First-principles data

diamond-cubic Ge (Fd-3m), C on Ge's site, at the measured lattice, charge 0, Td symmetry, local vibrational mode: the only one, 3-fold degenerate by HSE06 => harmonic wavenumber for a supercell of 64 lattice sites with single-k-point sampling 539 cm-1
Lu5Au2Te2 (#64), r2SCAN structure, axes b < c < a by LAK + Boltzmann transport with a constant mean free path (remark: the same calculation in r2SCAN missed its lab check; without dispersion, so weakly bound layers or chains may lie too far apart; so anisotropic that a polycrystal's value can lie far from the mean) => low-field Hall coefficient R0 for H ∥ a at T = 295 K 4.61 ×10⁻¹⁰ m³/C, ordinary RH at 295 K (H ∥ b, low-field limit, negative if electron-like) -4.73 ×10⁻¹⁰ m³/C, low-field ordinary Hall coefficient RH at 295 K for B ∥ c 18.1 ×10⁻¹⁰ m³/C, orientation-averaged normal Hall coefficient at 295 K (low field, negative for n-type conduction) 5.98 ×10⁻¹⁰ m³/C
4H-SiC (P63mc), F on C's site next to interstitial N, 4H polytype, charge +1, spin 1/2, on the hexagonal site of C, about Cs symmetry, nucleus: Si with 3 C at 1.85 to 1.89 Å and 1 N at 1.86 Å, 1.86 Å from the atom with the most spin, mean of 2 alike by DD-PBE0 on HSE06 geometries (remark: a lower, rearranged state exists; the isotropic part lacks core polarization) => isotropic hyperfine constant a(²⁹Si) 0.91 MHz, axial spin-dipolar term b of the ²⁹Si A-tensor (A∥ = a_iso + 2b) -0.74 MHz
silver (#225) by PBEsol on rescaled r2SCAN geometries (remark: not checked against measurements) => bulk ballistic G/A along [111] (T = 300 K) 0.881 ×10¹⁵ S/m²
lead sulfide (#225), slip by 1/6[-1-12] on the (111) plane by r2SCAN => magnitude of the slip displacement vector 2.439 Å
sapphire (alumina), substitutional C on the Al site, charge +1, C3 symmetry, local vibrational mode: the 2nd highest of 2, mostly of atoms other than the defect's C by HSE06 at r2SCAN's lattice (remark: its lab check passed, but had no case like this) => harmonic vibrational frequency 1074 cm-1
α-cristobalite SiO2(101) surface with 4.9 single silanol groups per nm², C atom (in C4H13N2Sn; bonded to 3 H and N; one of 4 alike) of the adsorbed product of the step O-Sn(NMe2)3* → O-SnH(NMe2)2* + MeN=CH2 (earlier: Sn(NMe2)4 binds at O-H and loses NMe2 as HNMe2), coverage 0.61 per nm² by r2SCAN ΔSCF on r2SCAN+rVV10 geometries (remark: not checked against measurements; the product may have lower forms) => C 1s core-level shift relative to C bonded to 3 H and N in gas-phase Sn(NMe2)4 0.65 eV, initial-state C 1s binding-energy shift vs. C bound to 3 H and N in gas-phase TDMASn 1.18 eV, final-state (screening) part of the C 1s shift (relative to C bonded to 3 H and N in gaseous Sn(NMe2)4) -0.53 eV
ruthenium (#194), bound vacancy–fluorine pair, vacancies in equilibrium, under 1 bar each of HF and H2, if no compound forms by PBEsol on rescaled r2SCAN geometries (remark: not checked against measurements) => log₁₀ solubility of F (F/host atomic ratio) at 100 °C -69.5, log₁₀ solubility of F (F/host atomic ratio) at 400 °C -40.3, log₁₀ solubility of F (F/host atomic ratio) at 800 °C -26.7
monoclinic hafnium oxide (#14), defect pair of substitutional S on the O site and an interstitial H atom, charge +1, at a 3-fold site of O, C1 symmetry by PBEsol at r2SCAN's lattice => H–O bond length at the defect 0.993 Å, H···A distance (A = nearest acceptor faced by the defect H, here O) 1.835 Å
bare Mo(110), C atom (bonded to 2 H, C and Al, and to Mo of the surface; one of 3 alike) of intact adsorbed AlEt3, coverage 0.89 per nm² by r2SCAN on r2SCAN+rVV10 geometries (remark: at best metastable, as a reacted form is lower) => initial-state Bader charge of C (no core hole) -0.71 e, Q_Bader of C (final state, incl. core-hole charge) -1.34 e, number of electrons gained by the adsorbate on core-hole formation from Bader analysis, which overestimates the charge transfer 0.70, range of initial-state C 1s core-level shifts among like atoms (max − min) 0.10 eV
gas-phase ion-pair formation e⁻ + AlH2(SiMe3) → AlH(SiMe3)⁺ + H⁻ + e⁻ by ωB97M-V//ωB97X-D3(BJ) (remark: not checked against measurements) => thermochemical threshold Eth(0 K) 8.63 eV
gas-phase reaction BHEt2 → BEt2 + H by PBE0-D3(BJ) => d(B-H) to the leaving ligand in the reactant 1.205 Å, cumulative Wiberg-Mayer bond order of the leaving ligand to the remaining fragment 0.96, relaxed force constant of the bond that breaks 352 N/m, Bader charge of the leaving ligand in the reactant -0.64 e, vertical electronic dissociation energy (unrelaxed fragments) 439 kJ/mol
amorphous Ta2O5 with 4.7 OH per 100 Å² of surface, bis(ethylcyclopentadienyl)ruthenium adsorbed on a full inhibitor layer of aniline (bound by aniline + OH* → C6H6N* + H2O; 3.9 per nm²), less one molecule per cell,, 1.27 nm² cell by transition-state theory on r2SCAN+rVV10 (remark: not checked against measurements; crowded by its periodic images; one patch of a glass that a learned potential made; the slab has a lower form; with estimated vibrations) => molecular desorption activation energy from the local Arrhenius slope at 250 °C 0.64 eV, log10(A_des / s⁻¹) for molecular desorption at 250 °C 18.2, log10 of the molecular desorption rate constant in s⁻¹ at 150 °C 10.6, log10 of the molecular desorption rate constant in s⁻¹ at 250 °C 12.1, log10 of the molecular desorption rate constant in s⁻¹ at 350 °C 13.1
diamond cubic Si (Fd-3m), Cu on Si's site, net spin 1 μB at charge 0 and 0 μB at charge -1 by HISS (remark: the spin is unsure) => configuration coordinate displacement ΔQ for the 0/-1 transition 2.97 amu^½ Å, peak atomic displacement for the 0/-1 charge-state pair 0.21 Å
bare Cu2O(111), ordered monolayer of the carboxylic acid C13H26O2 (R-COOH → RCOO* + H*, R = dodecyl, H* on a surface anion), 3.23 molecules per nm², 1 per cell by rev-vdW-DF2 (remark: this kind of calculation missed its lab check; a non-stoichiometric surface may be more stable; protons moved, so the layer isn't quite the equation's product; includes a rearrangement of the surface) => monolayer thickness (top atom of the uncoated surface to top atom of the molecules, excluding H) 11.8 Å
tungsten (#229), isolated 1.19 nm thick (111) slab, 13 atomic layers by RPBE on rescaled r2SCAN geometries (remark: not checked against measurements) => energy per atom relative to the bulk crystal at 0 K 0.575 eV per atom, effective surface energy γ_eff at 0 K (excess energy per nominal area) 3.38 J/m²